Calculated properties

According to r²SCAN+rVV10, (001)-oriented polar orthorhombic Hf0.5Zr0.5O2 (space group Pca2_1) between short-circuited (110)-oriented tungsten electrodes (8 cation planes thick, ordered alloy, bcc W strained to fit the film, abrupt single-domain model, polarization counted from cubic fluorite, polarized from bottom to top, with one added H atom between cation planes 7 and 8 from the bottom, one per 79 Å², neutral cell) (remark: not checked against measurements) has a formation energy of the added H, relative to H2 at 0 K, uncorrected of 0.79 eV, a ΔNe (Bader, defect to bottom electrode's own atoms) of 0.05, an electron donation from the defect to the top electrode (TE) atoms by Bader partitioning of 0.13 and a Bader charge of the added H of 0.61 e.
According to RPBE on r²SCAN+rVV10 geometries, a shorted capacitor of polar (Pca21) Hf0.5Zr0.5O2 (001) between Mo(110) electrodes (8 cation planes thick, ordered alloy, bcc Mo strained to fit the film, abrupt single-domain model, polarization counted from cubic fluorite, polarized from bottom to top, with one added H atom between cation planes 6 and 7 from the bottom, one per 79 Å², neutral cell) (remark: not checked against measurements; includes a change in the film far from the defect) has a formation energy of the added H, relative to H2 at 0 K, uncorrected of 1.33 eV.